Calculated properties

We ran scalar-relativistic CCSD(T) on the Ni + Mo system (two neutral atoms in free space) (lowest electronic state found, relative to the separated-atom limit) (remark: not checked against measurements) and found that its pair potential V(r) at r = 0.8 Å is 304.8 eV, its pair potential V(r) at r = 1.4 Å is 13.45 eV, its pair potential V(r) at r = 1.5 Å is 7.465 eV and its pair potential V(r) at r = 2.2 Å is -1.234 eV.

When the Co + Cs system (two neutral atoms in free space) (lowest electronic state found, relative to the separated-atom limit) is calculated with scalar-relativistic PBE0 (remark: not checked against measurements), the pair potential V(r) at r = 0.7 Å is 687.2 eV, the pair potential V(r) at r = 0.8 Å is 415.7 eV, the pair potential V(r) at r = 0.9 Å is 250.3 eV, the pair potential V(r) at r = 1 Å is 152.1 eV, the pair potential V(r) at r = 1.1 Å is 94.19 eV and the pair potential V(r) at r = 1.2 Å is 59.23 eV.

When the Co + Bi system (two neutral atoms in free space) (lowest electronic state found, relative to the separated-atom limit) is calculated with scalar-relativistic LDA (remark: not checked against measurements; lacks spin-orbit coupling, which matters here), the pair potential V(r) at r = 1 Å is 190.5 eV, the pair potential V(r) at r = 1.1 Å is 120.5 eV, the pair potential V(r) at r = 1.2 Å is 75.39 eV, the pair potential V(r) at r = 1.3 Å is 47.30 eV, the pair potential V(r) at r = 1.4 Å is 29.48 eV and the pair potential V(r) at r = 1.5 Å is 17.44 eV.

We ran scalar-relativistic PBE0 on the Rh + Hg system (two neutral atoms in free space) (lowest electronic state found, relative to the separated-atom limit) (remark: not checked against measurements) and found that its pair potential V(r) at r = 0.4 Å is 8067.5 eV, its pair potential V(r) at r = 0.45 Å is 5615.9 eV, its pair potential V(r) at r = 0.5 Å is 4022.5 eV, its pair potential V(r) at r = 0.6 Å is 2216.1 eV, its pair potential V(r) at r = 0.7 Å is 1278.8 eV and its pair potential V(r) at r = 0.8 Å is 750.5 eV.

When the Kr + Lu system (two neutral atoms in free space) (lowest electronic state found, relative to the separated-atom limit) is calculated with scalar-relativistic PBE0 (remark: not checked against measurements), the pair potential V(r) at r = 0.8 Å is 530.4 eV, the pair potential V(r) at r = 0.9 Å is 332.1 eV, the pair potential V(r) at r = 1 Å is 213.3 eV, the pair potential V(r) at r = 1.1 Å is 140.6 eV, the pair potential V(r) at r = 1.2 Å is 94.60 eV and the pair potential V(r) at r = 1.3 Å is 64.60 eV.

When an isolated pair of neutral Li and Te atoms (lowest electronic state found, relative to the separate atoms) is calculated with scalar-relativistic Hartree-Fock (remark: not checked against measurements), the pair potential V(r) at r = 0.35 Å is 915.4 eV, the pair potential V(r) at r = 0.4 Å is 658.2 eV, the pair potential V(r) at r = 0.45 Å is 490.8 eV, the pair potential V(r) at r = 0.5 Å is 376.1 eV, the pair potential V(r) at r = 0.6 Å is 228.5 eV and the pair potential V(r) at r = 0.7 Å is 140.1 eV.

When the Ba + Lu system (two neutral atoms in free space) (lowest electronic state found, relative to the separated-atom limit) is calculated with scalar-relativistic PBE0 (remark: not checked against measurements), the pair potential V(r) at r = 0.9 Å is 468.4 eV, the pair potential V(r) at r = 1 Å is 301.1 eV, the pair potential V(r) at r = 1.1 Å is 197.2 eV, the pair potential V(r) at r = 1.2 Å is 132.0 eV, the pair potential V(r) at r = 1.3 Å is 89.49 eV and the pair potential V(r) at r = 1.4 Å is 61.06 eV.

We ran scalar-relativistic LDA on the Mg + Ca system (two neutral atoms in free space) (lowest electronic state found, relative to the separated-atom limit) (remark: not checked against measurements) and found that its pair potential V(r) at r = 1.5 Å is 12.26 eV, its pair potential V(r) at r = 1.6 Å is 9.187 eV, its pair potential V(r) at r = 1.8 Å is 5.603 eV, its pair potential V(r) at r = 2 Å is 3.699 eV, its pair potential V(r) at r = 2.2 Å is 2.396 eV and its pair potential V(r) at r = 2.4 Å is 1.497 eV.

When the Be + Rb system (two neutral atoms in free space) (lowest electronic state found, relative to the separated-atom limit) is calculated with scalar-relativistic ωB97M-V (remark: not checked against measurements), the pair potential V(r) at r = 1.4 Å is 11.08 eV, the pair potential V(r) at r = 1.5 Å is 8.395 eV, the pair potential V(r) at r = 1.6 Å is 6.561 eV, the pair potential V(r) at r = 1.8 Å is 4.246 eV, the pair potential V(r) at r = 2 Å is 2.785 eV and the pair potential V(r) at r = 2.2 Å is 1.782 eV.

We ran scalar-relativistic MP2 on the S + Pb system (two neutral atoms in free space) (lowest electronic state found, relative to the separated-atom limit) (remark: not checked against measurements; lacks spin-orbit coupling, which matters here) and found that its pair potential V(r) at r = 1.6 Å is 8.527 eV, its pair potential V(r) at r = 1.8 Å is 0.003 eV, its pair potential V(r) at r = 2 Å is -3.562 eV and its pair potential V(r) at r = 2.2 Å is -4.683 eV.

When the B + Hf system (two neutral atoms in free space) (lowest electronic state found, relative to the separated-atom limit) is calculated with scalar-relativistic LDA (remark: not checked against measurements; lacks spin-orbit coupling, which matters here), the pair potential V(r) at r = 1.3 Å is 6.302 eV, the pair potential V(r) at r = 1.4 Å is 2.586 eV, the pair potential V(r) at r = 1.5 Å is 0.160 eV, the pair potential V(r) at r = 1.6 Å is -1.409 eV and the pair potential V(r) at r = 1.8 Å is -3.007 eV.

When the C + Re system (two neutral atoms in free space) (lowest electronic state found, relative to the separated-atom limit) is calculated with scalar-relativistic CCSD(T) (remark: not checked against measurements), the pair potential V(r) at r = 0.2 Å is 7127.3 eV, the pair potential V(r) at r = 0.25 Å is 4349.7 eV, the pair potential V(r) at r = 0.3 Å is 2838.7 eV, the pair potential V(r) at r = 0.35 Å is 1914.9 eV, the pair potential V(r) at r = 0.4 Å is 1323.6 eV and the pair potential V(r) at r = 0.45 Å is 939.2 eV.

When the B + N system (two neutral atoms in free space) (lowest electronic state found, relative to the separated-atom limit) is calculated with scalar-relativistic r2SCAN (remark: not checked against measurements), the pair potential V(r) at r = 0.25 Å is 565.3 eV, the pair potential V(r) at r = 0.3 Å is 376.5 eV, the pair potential V(r) at r = 0.35 Å is 262.7 eV, the pair potential V(r) at r = 0.4 Å is 191.0 eV, the pair potential V(r) at r = 0.45 Å is 143.7 eV and the pair potential V(r) at r = 0.5 Å is 110.9 eV.

When an isolated pair of neutral C and In atoms (lowest electronic state found, relative to the separate atoms) is calculated with scalar-relativistic MP2 (remark: not checked against measurements), the pair potential V(r) at r = 1 Å is 47.67 eV, the pair potential V(r) at r = 1.1 Å is 30.29 eV, the pair potential V(r) at r = 1.2 Å is 18.96 eV, the pair potential V(r) at r = 1.3 Å is 11.69 eV, the pair potential V(r) at r = 1.4 Å is 6.443 eV and the pair potential V(r) at r = 1.5 Å is 3.177 eV.

We ran scalar-relativistic ωB97M-V on the Sc + Sb system (two neutral atoms in free space) (lowest electronic state found, relative to the separated-atom limit) (remark: not checked against measurements) and found that its pair potential V(r) at r = 1.2 Å is 78.22 eV, its pair potential V(r) at r = 1.3 Å is 52.95 eV, its pair potential V(r) at r = 1.4 Å is 35.63 eV, its pair potential V(r) at r = 1.5 Å is 23.97 eV, its pair potential V(r) at r = 1.6 Å is 16.05 eV and its pair potential V(r) at r = 1.8 Å is 6.496 eV.

When the Pd + Os system (two neutral atoms in free space) (lowest electronic state found, relative to the separated-atom limit) is calculated with scalar-relativistic LDA (remark: not checked against measurements), the pair potential V(r) at r = 0.4 Å is 7826.3 eV, the pair potential V(r) at r = 0.45 Å is 5411.0 eV, the pair potential V(r) at r = 0.5 Å is 3834.0 eV, the pair potential V(r) at r = 0.6 Å is 2075.9 eV, the pair potential V(r) at r = 0.7 Å is 1186.4 eV and the pair potential V(r) at r = 0.8 Å is 687.9 eV.

We ran scalar-relativistic LDA on the Cl + Rb system (two neutral atoms in free space) (lowest electronic state found, relative to the separated-atom limit) (remark: not checked against measurements) and found that its pair potential V(r) at r = 1.8 Å is 3.581 eV, its pair potential V(r) at r = 2 Å is -0.908 eV and its pair potential V(r) at r = 2.2 Å is -3.208 eV.

When the Cl + Ni system (two neutral atoms in free space) (lowest electronic state found, relative to the separated-atom limit) is calculated with scalar-relativistic r2SCAN (remark: not checked against measurements), the pair potential V(r) at r = 1.8 Å is -3.255 eV.

When an isolated pair of neutral Ne and Sr atoms (lowest electronic state found, relative to the separate atoms) is calculated with scalar-relativistic LDA (remark: not checked against measurements), the pair potential V(r) at r = 0.5 Å is 796.9 eV, the pair potential V(r) at r = 0.6 Å is 464.3 eV, the pair potential V(r) at r = 0.7 Å is 272.0 eV, the pair potential V(r) at r = 0.8 Å is 163.3 eV, the pair potential V(r) at r = 0.9 Å is 102.6 eV and the pair potential V(r) at r = 1 Å is 67.23 eV.

We ran scalar-relativistic Hartree-Fock on the Ta + Ir system (two neutral atoms in free space) (lowest electronic state found, relative to the separated-atom limit) (remark: not checked against measurements) and found that its pair potential V(r) at r = 0.45 Å is 7423.1 eV, its pair potential V(r) at r = 0.5 Å is 5218.0 eV, its pair potential V(r) at r = 0.6 Å is 2630.1 eV, its pair potential V(r) at r = 0.7 Å is 1425.6 eV, its pair potential V(r) at r = 0.8 Å is 808.3 eV and its pair potential V(r) at r = 0.9 Å is 470.8 eV.

When the C + Ag system (two neutral atoms in free space) (lowest electronic state found, relative to the separated-atom limit) is calculated with scalar-relativistic r2SCAN (remark: not checked against measurements), the pair potential V(r) at r = 1 Å is 37.40 eV, the pair potential V(r) at r = 1.1 Å is 22.28 eV, the pair potential V(r) at r = 1.2 Å is 12.94 eV, the pair potential V(r) at r = 1.3 Å is 7.042 eV, the pair potential V(r) at r = 1.4 Å is 3.312 eV and the pair potential V(r) at r = 1.5 Å is 0.978 eV.

When the Li + Se system (two neutral atoms in free space) (lowest electronic state found, relative to the separated-atom limit) is calculated with scalar-relativistic CCSD(T) (remark: not checked against measurements), the pair potential V(r) at r = 1.4 Å is 3.638 eV, the pair potential V(r) at r = 1.5 Å is 1.620 eV, the pair potential V(r) at r = 1.6 Å is 0.211 eV, the pair potential V(r) at r = 1.8 Å is -1.567 eV and the pair potential V(r) at r = 2 Å is -2.520 eV.

When the F + Sb system (two neutral atoms in free space) (lowest electronic state found, relative to the separated-atom limit) is calculated with scalar-relativistic CCSD(T) (remark: not checked against measurements), the pair potential V(r) at r = 0.5 Å is 917.6 eV, the pair potential V(r) at r = 0.6 Å is 515.6 eV, the pair potential V(r) at r = 0.7 Å is 307.1 eV, the pair potential V(r) at r = 0.8 Å is 192.5 eV, the pair potential V(r) at r = 0.9 Å is 123.3 eV and the pair potential V(r) at r = 1 Å is 75.02 eV.

When the La + Lu system (two neutral atoms in free space) (lowest electronic state found, relative to the separated-atom limit) is calculated with scalar-relativistic MP2 (remark: not checked against measurements), the pair potential V(r) at r = 1.2 Å is 121.7 eV, the pair potential V(r) at r = 1.3 Å is 79.74 eV, the pair potential V(r) at r = 1.4 Å is 52.32 eV, the pair potential V(r) at r = 1.5 Å is 34.19 eV, the pair potential V(r) at r = 2 Å is 2.613 eV and the pair potential V(r) at r = 2.2 Å is -0.163 eV.

When the Mg + As system (two neutral atoms in free space) (lowest electronic state found, relative to the separated-atom limit) is calculated with scalar-relativistic PBE0 (remark: not checked against measurements), the pair potential V(r) at r = 0.5 Å is 798.7 eV, the pair potential V(r) at r = 0.6 Å is 469.8 eV, the pair potential V(r) at r = 0.7 Å is 276.2 eV, the pair potential V(r) at r = 0.8 Å is 164.2 eV, the pair potential V(r) at r = 0.9 Å is 101.5 eV and the pair potential V(r) at r = 1 Å is 65.59 eV.

When the C + K system (two neutral atoms in free space) (lowest electronic state found, relative to the separated-atom limit) is calculated with scalar-relativistic r2SCAN (remark: not checked against measurements), the pair potential V(r) at r = 1.4 Å is 4.628 eV, the pair potential V(r) at r = 1.5 Å is 3.100 eV, the pair potential V(r) at r = 1.6 Å is 2.013 eV, the pair potential V(r) at r = 1.8 Å is 0.160 eV, the pair potential V(r) at r = 2 Å is -1.326 eV and the pair potential V(r) at r = 2.2 Å is -2.078 eV.

When the C + N system (two neutral atoms in free space) (lowest electronic state found, relative to the separated-atom limit) is calculated with scalar-relativistic MP2 (remark: not checked against measurements), the pair potential V(r) at r = 0.6 Å is 67.76 eV, the pair potential V(r) at r = 0.7 Å is 30.32 eV, the pair potential V(r) at r = 0.8 Å is 9.950 eV, the pair potential V(r) at r = 0.9 Å is -0.559 eV and the pair potential V(r) at r = 1 Å is -5.504 eV.

We ran scalar-relativistic Hartree-Fock on the La + Ir system (two neutral atoms in free space) (lowest electronic state found, relative to the separated-atom limit) (remark: not checked against measurements) and found that its pair potential V(r) at r = 0.9 Å is 537.3 eV and its pair potential V(r) at r = 1 Å is 332.5 eV.

We ran scalar-relativistic MP2 on the K + Tc system (two neutral atoms in free space) (lowest electronic state found, relative to the separated-atom limit) (remark: not checked against measurements) and found that its pair potential V(r) at r = 0.7 Å is 511.7 eV, its pair potential V(r) at r = 0.8 Å is 308.6 eV, its pair potential V(r) at r = 0.9 Å is 187.3 eV, its pair potential V(r) at r = 1 Å is 118.4 eV, its pair potential V(r) at r = 1.1 Å is 76.16 eV and its pair potential V(r) at r = 1.2 Å is 50.04 eV.

When the Sc + Kr system (two neutral atoms in free space) (lowest electronic state found, relative to the separated-atom limit) is calculated with scalar-relativistic Hartree-Fock (remark: not checked against measurements), the pair potential V(r) at r = 3.25 Å is 0.356 eV and the pair potential V(r) at r = 3.5 Å is 0.240 eV.

When the Ga + I system (two neutral atoms in free space) (lowest electronic state found, relative to the separated-atom limit) is calculated with scalar-relativistic ωB97M-V (remark: not checked against measurements), the pair potential V(r) at r = 1.3 Å is 49.34 eV, the pair potential V(r) at r = 1.4 Å is 32.37 eV, the pair potential V(r) at r = 1.5 Å is 20.85 eV, the pair potential V(r) at r = 1.6 Å is 12.91 eV, the pair potential V(r) at r = 1.8 Å is 3.622 eV and the pair potential V(r) at r = 2 Å is -0.773 eV.

When the In + Sn system (two neutral atoms in free space) (lowest electronic state found, relative to the separated-atom limit) is calculated with scalar-relativistic PBE0 (remark: not checked against measurements), the pair potential V(r) at r = 0.8 Å is 689.5 eV, the pair potential V(r) at r = 0.9 Å is 438.9 eV, the pair potential V(r) at r = 1 Å is 283.1 eV, the pair potential V(r) at r = 1.1 Å is 182.1 eV, the pair potential V(r) at r = 1.2 Å is 116.9 eV and the pair potential V(r) at r = 1.3 Å is 75.17 eV.